DFT results

At the HSE06 hybrid DFT level, Ti3Pd2PtGe2Si (Amm2) (remark: doubtful: it includes the strain energy of another functional's geometry) shows a ΔE_mix vs. P-62m Ti3Pd3Ge2Si and P-62m Ti3Pt3Ge2Si of -3.908 meV per atom. According to WC, monoclinic ordered In0.4Al0.2Ga0.4As0.8Sb0.2 (Cm) (remark: doubtful: it includes the strain energy of another functional's geometry) has an E_form of -0.24 eV/atom. According to MS-B86bl, Au substituting for Si (4-fold site) in Pt2Si3 (P63/mmc) (1 in 18) (remark: doubtful: it includes the strain energy of another functional's geometry) has a substitution energy of 0.93 eV. According to r2SCAN+SOC, the (100) surface of CsRbPdS2 (Imm2) (11.0 Å film) has an IP of 2.47 eV. At the SevenNet-l3i5 (machine-learned potential) level, orthorhombic Al2ZnCu2 (Pmmn) shows a V/N of 14.8 A^3/atom. At the DFT (PBEsol) level, a neutral Ar interstitial in GdMnGe2O7 (Cmme) (44-atom cell) shows a net spin magnetic moment per cell of 44 μ_B and a max. atomic spin moment m_s of 6.870 μ_B. At the DFT (PBEsol) level, cubic Cu4AuCa (F-43m) shows an electronic density of states near the Fermi level (within about 0.4 eV) of 0.419 states/eV per atom. According to DFT (PBEsol), the neutral palladium vacancy (next to 8 Pd and 4 Sc) in tetragonal Pd6ScMg (P4/mmm) (32-atom cell, from the pure elements) has an energy of formation of 1.73 eV.